DFT results

1. PdSnS (Pca21): DFT-r2SCAN Debye characteristic temperature from elastic data 325.4 K
2. AuRhO2 (P63/mmc): DFT-PBEsol Debye characteristic temperature from elastic data 308.4 K
3. ordered MgGa2Sn0.5Ge0.5N4 (Amm2): PET-OMat-S (machine-learned potential) Debye characteristic temperature from elastic data 569.6 K
4. SrCo5P2 (Immm): PET-OMat-S (machine-learned potential) Debye characteristic temperature from elastic data 463.6 K
5. HfTi2PtAu2Al3 (Amm2): PET-OMAD-S (machine-learned potential) Debye characteristic temperature from elastic data 312.8 K
6. Sr2Ag2Zn (C2/m): DFT-PBEsol Debye characteristic temperature from elastic data 187.8 K
7. Ca3Ga2Ge4 (C2/m): DFT-PBEsol Debye characteristic temperature from elastic data 300.3 K
8. ordered Cs0.75Rb0.25ScS2 (R3m): MACE-MPA-0 (machine-learned potential) Debye characteristic temperature from elastic data 295.3 K